DFT results

1. Co2Rh3NiAl6 in Immm: DFT-r2SCAN (remark: doubtful: it includes the strain energy of another functional's geometry) energy of formation -0.85 eV/atom
2. yttrium palladium antimonide (Y2Pd6Sb3) in P-62m: r2SCAN-L (remark: doubtful: it includes the strain energy of another functional's geometry) energy of formation -0.65 eV/atom
3. Ba2SrCaTe4 in P2/m: optPBE-vdW (remark: doubtful: it includes the strain energy of another functional's geometry) energy of formation -1.82 eV/atom
4. Mg2Co4AsP3 in Amm2: DFT-PBEsol energy of formation -0.59 eV/atom
5. titanium indium oxide (Ti6In2O) in Fm-3m: r2SCAN+rVV10 energy of formation -0.85 eV/atom
6. intermetallic Ag5Zn2Ga4 in C2/m: DFT (LDA) (remark: doubtful: it includes the strain energy of another functional's geometry) energy of formation 0.01 eV/atom
7. In5Ga3Te4Se4 in Cm: r2SCAN+D3(BJ) energy of formation -0.48 eV/atom
8. manganese germanide (Mn3Ge) in Pm-3n: DFT (LDA) (remark: doubtful) energy of formation -0.08 eV/atom
9. intermetallic Ag4Zn4In3Ga in P3m1: PET-MAD-S 1.6 (machine-learned potential) energy of formation 0.04 eV/atom
10. lanthanum yttrium bismuth telluride (LaYBiTe) in R3m: DFT-HSE06 (remark: doubtful: it includes the strain energy of another functional's geometry) energy of formation -1.47 eV/atom
11. SrGe2I3Br3 in Cm: DFT (LDA) (remark: doubtful: it includes the strain energy of another functional's geometry) energy of formation -1.24 eV/atom
12. intermetallic Ca2Ag6Zn in P-3m1: DFT-r2SCAN energy of formation -0.20 eV/atom
13. In2SiO5 in P-1: DFT-HSE06 (remark: doubtful: it includes the strain energy of another functional's geometry) energy of formation -2.10 eV/atom
14. Cu2Ga2SeTe3 in Cm: PBEsol+D3(BJ) (remark: doubtful: it includes the strain energy of another functional's geometry) energy of formation -0.18 eV/atom
15. lutetium scandium hafnium nitride (LuSc3HfN4) in Cm: PET-OMat-S (machine-learned potential) energy of formation -1.71 eV/atom
16. Ti5Ru3 in P4/mmm: DFT (LDA) (remark: doubtful: it includes the strain energy of another functional's geometry) energy of formation -0.60 eV/atom
17. intermetallic Ca4Cd3Ag in Im-3m: DFT-r2SCAN energy of formation -0.34 eV/atom
18. strontium tantalum oxide (SrTa4O11) in P6322: r2SCAN+D3(BJ) energy of formation -3.23 eV/atom
19. intermetallic Ti6Ru5Ir in Immm: MACE-MPA-0 (machine-learned potential) energy of formation -0.78 eV/atom
20. Ga2SiGeO6 in P31m: DFT-HSE06 energy of formation -2.00 eV/atom
21. MgZn2Hg2S3Se2 in C2: DFT-PBEsol energy of formation -0.61 eV/atom
22. intermetallic Hf2Nb2Zn in I4/mmm: DFT-PBEsol energy of formation -0.11 eV/atom
23. cadmium tin bromide (Cd2SnBr6) in C2/m: rVV10 energy of formation -1.10 eV/atom
24. vanadium tin platinum selenide (VSnPt2Se8) in C2/m: r2SCAN+rVV10 (remark: doubtful: it includes the strain energy of another functional's geometry) energy of formation -0.48 eV/atom